Calculated properties

At the DFT-LDA level, tetragonal Ru-Rh-Al compound RuRh4Al5 (P4/mmm, #123) shows a formation enthalpy of -1.0 eV per atom.
According to PET-OMat-S (machine-learned potential), tetragonal B2AlP2As (I-4m2, #119) (remark: without LO-TO splitting) has a highest Γ-point phonon frequency of 680 cm-1.
At the r²SCAN level, tetragonal W-Pt compound WPt2 (I4/mmm, #139) shows a formation enthalpy of -0.2 eV per atom.
According to r²SCAN, V6RhSi (Pm-3) has a formation enthalpy of -0.4 eV per atom.
At the GGA-PBEsol level, monoclinic Sn4CO (P2/m, #10) (remark: without LO-TO splitting) shows a highest Γ-point phonon frequency of 406 cm-1.
According to PBEsol on HSE06 bands+SOC, tetragonal AlB2N2P (I-4m2, #119) has a basal-plane μp at 300 K of 184.0 cm2/V·s, a μh (∥ c, 300 K) of 78.38 cm2/V·s, a hole mobility parallel to the applied stress at 300 K of 78.38 cm2/V·s and an average μh normal to the stress axis at 300 K of 184.0 cm2/V·s.
At the PET-OMAD-S (machine-learned potential) level, chalcopyrite copper indium telluride shows a Hill shear modulus of 18.21 GPa, an E_VRH of 48.56 GPa, an elastic stiffness coefficient c11 of 62.57 GPa, an elastic stiffness coefficient c12 of 41.10 GPa, an elastic stiffness coefficient c13 of 41.37 GPa and an elastic stiffness coefficient c33 of 63.34 GPa. In the lab, it shows a Young's modulus of 64 GPa (chalcopyrite, ultrasound).
According to GGA-PBEsol, orthorhombic Sn3Si2C3 (Fmm2, #42) (on the lattice of Ge3Si2C3) has a near-Fermi-level density of states (DOS, window half-width ≈ 0.2 eV) of 0.110 states/eV per atom.